Computed values

Q: What does r2SCAN+D3(BJ) give for tetragonal LaBiO2I2 [P4mm, tetragonal]?
A: The median energy of the optical transitions is 5.735 eV.

Q: What does r2SCAN give for monoclinic NaAgAlBS4 [C2, monoclinic]?
A: The median energy of the optical transitions is 6.835 eV.

Task: estimate the HSE06 result for Al3Ga5C6 [Pm].
Answer: median energy of the optical transitions 6.231 eV

Q: What does HSE06 give for tetragonal Cs3TlCd2Ti2O8 [P-4, tetragonal]?
A: The median energy of the optical transitions is 9.200 eV.

Task: estimate the PBEsol result for trigonal FrLi3S2 [P-3m1, trigonal].
Answer: median energy of the optical transitions 5.662 eV

Task: estimate the PBEsol result for Ba3SiS5 [P-43m].
Answer: median energy of the optical transitions 6.013 eV

Task: estimate the rev-vdW-DF2 result for monoclinic SnSTe [P2_1/c, monoclinic].
Answer: median energy of the optical transitions 2.857 eV

Task: estimate the r2SCAN result for a neutral Sc-on-Bi antisite defect in triclinic ScBiO3 [P-1, triclinic] (supercell of 30 atoms) (remark: doubtful: the cells may differ in a second way, such as a distortion that only some of them made, so their differences needn't come from the stated change).
Answer: median energy of the optical transitions 6.886 eV

Task: estimate the mTASK result for B1 potassium bromide.
Answer: median energy of the optical transitions 13.62 eV

Q: What does HSE06 give for Heusler TiFe2Sn [Fm-3m, cubic]?
A: The median energy of the optical transitions is 3.762 eV.

Q: What does PBEsol give for SrO2 [Pnma]?
A: The median energy of the optical transitions is 9.479 eV.

Q: What does PBEsol give for triclinic Au4SiGeO6 [P1, triclinic]?
A: The median energy of the optical transitions is 5.113 eV and the energy of mixing from Au2GeO3 and Au2SiO3 in the Cc structure is 2.594 meV/atom.

Q: What does HSE06 give for monoclinic InGa4BAs6 [Pm, monoclinic]?
A: The median energy of the optical transitions is 4.778 eV.

Task: estimate the HSE12+SOC result for Ba2SnSiS6 [C2].
Answer: median energy of the optical transitions 7.873 eV

Q: What does GW (G0W0@HSE06) give for cubic B4As3P [P-43m, cubic]?
A: The median energy of the optical transitions is 6.857 eV.

Q: What does HSE06 give for β-RuP4 [P-1]?
A: The median energy of the optical transitions is 5.006 eV.

Task: estimate the r2SCAN0 result for monoclinic CdAl4As2P2S [Pm, monoclinic].
Answer: median energy of the optical transitions 6.539 eV

Task: estimate the MS1 result for tetragonal Mg2TeSe [P4/mmm, tetragonal].
Answer: median energy of the optical transitions 5.366 eV and energy of mixing from MgSe and MgTe in the Fm-3m structure 57.17 meV/atom

Task: estimate the r2SCAN result for monoclinic MgZnHf2N4 [C2, monoclinic].
Answer: median energy of the optical transitions 6.665 eV and energy of mixing from ZnHfN2 and MgHfN2 in the I-42d structure 0.781 meV/atom

Q: What does DD-r2SCANH give for monoclinic Cd2TaNbO7 [Cm, monoclinic]?
A: The median energy of the optical transitions is 10.51 eV.

Task: estimate the rSCAN result for monoclinic zirconium tungstate [C2/m, monoclinic].
Answer: median energy of the optical transitions 7.088 eV

Q: What does BEEF-vdW give for cubic Ca6Sn2NF [Fm-3m, cubic]?
A: The median energy of the optical transitions is 1.954 eV.

Task: estimate the HSE06 result for β-beryllium oxide.
Answer: median energy of the optical transitions 16.44 eV

Q: What does GW (G0W0@r2SCAN) give for CsSr2SbO5 [Immm]?
A: The median energy of the optical transitions is 11.58 eV.

Q: What does PBEsol give for monoclinic MgGaAlS3Se [Cm, monoclinic]?
A: The median energy of the optical transitions is 5.924 eV.

Task: estimate the HSEsol result for orthorhombic CaAg2GeS4 [I222, orthorhombic].
Answer: median energy of the optical transitions 6.382 eV

Task: estimate the HSE06 result for orthorhombic LaYLu2O6 [Pmn2_1, orthorhombic].
Answer: median energy of the optical transitions 10.49 eV

Q: What does r2SCAN give for cubic LiTiRhPb [F-43m, cubic]?
A: The median energy of the optical transitions is 2.593 eV.

Q: What does HSE06 give for orthorhombic Cu2GeTeSe2 [Cmc2_1, orthorhombic]?
A: The median energy of the optical transitions is 3.681 eV.

Task: estimate the r2SCAN+rVV10 result for monoclinic Ag4Hg2SiGeS8 [Pm, monoclinic].
Answer: median energy of the optical transitions 5.314 eV

Task: estimate the TASK result for tetragonal Mg2AgGaSe4 [I-42m, tetragonal].
Answer: median energy of the optical transitions 7.558 eV

Task: estimate the HSE06 result for orthorhombic Na2AgAsS4 [Pmn2_1, orthorhombic].
Answer: median energy of the optical transitions 7.250 eV